| formula | case | theory | remark | forward barrier [eV] |
|---|---|---|---|---|
| •C≡Si3 defect near the interface of SiO2 on polar-face 4H-SiC in model 4 | 0.8 Å into the 4H-SiC from interface 2, the C face, (000-1), of 4H-SiC against SiO2, total charge 0, reaction: C• + H2 → C-H + H | r²SCAN+rVV10 | one path at one site in one model; the same calculation in HSE06 missed its lab check | 0.11 |